Within binary-encounter-Bethe (BEB) theory on Hartree-Fock orbitals with an ωB97M-V threshold, gaseous Fe(iPr-amd) (name: (N,N'-diisopropylacetamidinato)iron) (remark: not checked against measurements; Hartree-Fock's electronic state may differ from DFT's; a ground state's spin is unsure) is found to have a Maxwellian EII rate coefficient at kT_e = 2 eV of 2e-15 m³/s, a Maxwellian EII rate coefficient at kT_e = 3 eV of 9.1e-15 m³/s, a Maxwellian EII rate coefficient at kT_e = 5 eV of 4.2e-14 m³/s and a Maxwellian EII rate coefficient at kT_e = 10 eV of 1.9e-13 m³/s.
An O atom (bonded to 4 In; 3.09 Å from the defect) at interstitial H (charge +1; as a hydroxyl; nearest metals Zn at 2.2 Å, Ga at 2.5 Å, In at 2.7 Å, In at 2.7 Å and In at 2.7 Å) in amorphous indium gallium zinc oxide with an atomic ratio of In:Ga:Zn = 5:1:3 was studied in r²SCAN (remark: not checked against measurements; a learned potential made the glass; the structure isn't a minimum in HSE06; without the cell's charged background, about 0.2 eV higher per unit of positive charge; with the core hole its sign may differ), where its initial-state O 1s core-level binding energy shift relative to the O average in the defect-free film equals -0.21 eV and its change in the atom's initial-state O 1s binding energy on introducing the defect equals 0.11 eV.